crystal; space group; system; method; E_vac − E_VBM [eV]
tin bismuth selenide (SnBiSe3); P21/m, #11; (010) facet, d_slab = 8.1 Å; HSE; 5.38